compound & system & theory & remark & site-averaged aa component of the Ca Born effective charge tensor [e] & mean Ca BEC along b [e] & average dynamical effective charge of calcium in the c direction [e] & site-averaged aa component of the Ba Born effective charge tensor [e] & mean Ba BEC along b [e] & average dynamical effective charge of barium in the c direction [e] \\
\hline
perovskite CaTiO3 with 6 Ba for Ca and 6 Zr for Ti in 8 formula units & one quasi-random cell, stress-free, space group P1, pseudocubic axes a ≤ b ≤ c & PBEsol on r2SCAN+rVV10 geometries & not checked against measurements & 2.57 & 2.64 & 2.46 & 2.73 & 2.72 & 2.74 \\